DFT results

Task: estimate the harmonic transition-state theory on RPBE//rev-vdW-DF2 result for the reaction CoCp(CO)2* → Co(CO)2* + (Cp)* on Si-terminated CoSi2(111) precovered with 5.4 CH3 per nm² (1.49 nm² cell) (remark: the surface itself rearranges; may be too fast, as any rise to the separated fragments isn't counted; DFT didn't follow the whole path).
Answer: log10 of the reactive sticking probability at 300 °C, assuming no blocking by the layer -14.6

Q: What does LAK on r²SCAN geometries give for a Ga atom (bonded to 4 O; 3.80 Å from the defect) at an O vacancy holding two H (charge +2; as one H on metal and a hydroxyl; the missing O was bonded to 2 Ga and 2 Zn; nearest metals Zn at 1.5 Å, Ga at 1.9 Å, Zn at 2.2 Å, Ga at 2.3 Å and Ga at 3.3 Å) in amorphous In-Ga-Zn oxide (In:Ga:Zn = 1:3:2) (remark: such values missed their lab check; a learned potential made the glass)?
A: The ⁷¹Ga quadrupole coupling C_Q (eQV_zz/h) is -18.6 MHz.

Q: What does r²SCAN + Landauer transport give for the Zn-decorated (20-21)[1-210] symmetric tilt grain boundary in hcp Ru (substitutional at Ru site, 4.18 solute atoms/nm²) (remark: this method missed its lab check on pure metals' clean boundaries; may not be converged)?
A: The increase in resistance-area product over the clean boundary is 0.229 fΩ m², the resistance–area product (RA) is 0.695 fΩ m², the mean reflection coefficient for electrons is 51.1 % and the area-normalised Landauer conductance, G/A is 0.7348 ×10¹⁵ S/m².

Q: What does PBEsol on HSE06 geometries give for Se_O in monoclinic zirconium dioxide (No. 14) (charge +3, spin 1/2, on the O site with 3 Zr at a mean 2.09 Å, about C1 symmetry, nucleus: Se with 2 O at 1.90 to 2.04 Å and 4 Zr at 2.58 to 3.03 Å, part of the defect and with the most spin) (remark: this charge is never the stable one)?
A: The Voronoi atomic spin population ρ is 0.428 electrons.

Task: estimate the HSE06 on r²SCAN geometries result for an O atom (bonded to 3 In and 1 Ga; 2.87 Å from the defect) at an O vacancy (charge 0; the missing O was bonded to 4 In; nearest metals In at 1.8 Å, In at 2.1 Å, In at 2.4 Å, In at 2.6 Å and In at 3.8 Å) in amorphous In-Ga-Zn oxide (In:Ga:Zn = 3:1:1) (remark: such values missed their lab check; a learned potential made the glass).
Answer: ¹⁷O quadrupolar coupling constant C_Q -2.90 MHz

Q: What does r²SCAN+rVV10 on rev-vdW-DF2 geometries give for an ordered monolayer of the carboxylic acid C7H5F9O2 (R-COOH → RCOO* + ½ H2, R = 1H,1H,2H,2H-perfluorohexyl) on bare Ni(111) surface (Γ = 3.21 molecules nm⁻², 1/cell) (remark: not checked against measurements; uncertain by about 0.2 μB)?
A: The FM slab spin moment difference, coated minus uncoated is 0.2 μB per molecule.

Task: estimate the transition-state theory on HSE06-D3(BJ)//r²SCAN+rVV10 result for the reaction Al(CH3)2* + H* → AlCH3* + CH4(g) (elimination from an adsorbed fragment; the group's CH3 leaves with the other site's H) at two bonded surface atoms (In-H and N-Al(CH3)2) on otherwise adsorbate-free InN(10-10) surface (1.61 nm² surface cell) (remark: not checked against measurements; the surface rearranged as it relaxed).
Answer: log10 of the rate constant in s⁻¹ from the start of the path at 400 °C 1.2, log10 of the rate constant in s⁻¹ from the start of the path at 550 °C 3.4 and log10 of the rate constant in s⁻¹ from the start of the path at 700 °C 5.0

Q: What does ωB97M(2) with measured sublimation enthalpies and rev-vdW-DF2's formation energy of the solid give for the reaction Ti(N(CH3)2)4(g) + 4 SiH2I2(g) → TiSi2(s) + 2 SiI4(g) + 2 HN(CH3)2(g) + 2 CH3NCH2(g) + 4 H2(g) (remark: the same calculation in ωB97M-V missed its lab check)?
A: The enthalpy of reaction at 298 K is 1.61 eV.